When an As vacancy with added F near the interface of Al₂O₃ on cation-terminated In₀.₅Ga₀.₅As(001) (depth 2.0 Å in In₀.₅Ga₀.₅As from interface 1, upper cation-terminated In₀.₅Ga₀.₅As(001)/Al₂O₃ interface) is calculated with r2SCAN (remark: one site in one model; one charge is only metastable; its depth differs with its charge; the same calculation in HSE06 missed its lab check), the thermodynamic charge-state transition energy (+1/0) from the valence band top of In₀.₅Ga₀.₅As is -0.22 eV.